Co5NiTi in P4/mmm | PBEsol | bulk elastic modulus 188 GPa
Al3CuP2Te2 in P-4m2 | PBEsol | bulk elastic modulus 71 GPa